Simulation summary

| Compound | Space group | System | Theory | Remark | Result |
|---|---|---|---|---|---|
| TaWMo2Si2Ge6 | Imm2, #44 | - | MACE-MPA-0 (machine-learned potential) | - | lowest q = 0 optical phonon frequency ν_opt (minus sign if imaginary) 111.4 cm^-1 |
| NaHSe | P4/nmm, #129 | - | BEEF-vdW | doubtful: it relaxed to a cell whose proportions differ from the given one's by over 8% | lowest q = 0 optical phonon frequency ν_opt (minus sign if imaginary) 74.83 cm^-1; 589 nm reflectivity 9.718 %; refractive index at 589 nm 1.906; k (589 nm) 0.000; refractive index at 193 nm 1.725; k (193 nm) 0.640 |
| SnS2 | - | sheet, -1.2% biaxial strain in its plane | r2SCAN meta-GGA | - | lowest q = 0 optical phonon frequency ν_opt (minus sign if imaginary) 200.2 cm^-1 |
| ErP | P63/mmc | - | PET-OMat-S (machine-learned potential) | - | lowest q = 0 optical phonon frequency ν_opt (minus sign if imaginary) 63.87 cm^-1 |
| TaNbSe5 (tantalum niobium selenide) | Pm, #6 | - | MACE-MPA-0 (machine-learned potential) | - | lowest q = 0 optical phonon frequency ν_opt (minus sign if imaginary) -35.20 cm^-1 |
| Pb2Sn2SeS3 | I4/mmm, #139 | - | PET-MAD-S 1.6 (machine-learned potential) | - | lowest q = 0 optical phonon frequency ν_opt (minus sign if imaginary) -135.9 cm^-1 |
| Ta3WS6 | R3 | - | PET-OMat-S (machine-learned potential) | - | lowest q = 0 optical phonon frequency ν_opt (minus sign if imaginary) 71.43 cm^-1 |
| CO2 | Pbcn, #60 | at 4 GPa | vdW-DF3-opt2 | - | lowest q = 0 optical phonon frequency ν_opt (minus sign if imaginary) -42.03 cm^-1 |